First-principles data

1. GeSiCSn (Pmm2), at 5 GPa: PBEsol lattice constant a 3.102 Å, lattice constant b 4.000 Å, lattice constant c 5.493 Å, density 5.638 g/cm³, mean distance to the nearest neighbour 2.077 Å, shortest distance from C to its first shell of neighbours 1.858 Å
2. ZrSnSe4, sheet, on the lattice of ZrSnS4: PW91 density of states within about 0.2 eV of the Fermi level 0.207 states/eV per atom